First-principles data

Cu4ZrSc3 [Im-3m, cubic] by r2SCAN meta-GGA => computed band gap 0.00 eV
ordered Sr0.5Ca0.5Tl2In [I4/mmm, tetragonal] by r2SCAN meta-GGA => E_form -0.32 eV per atom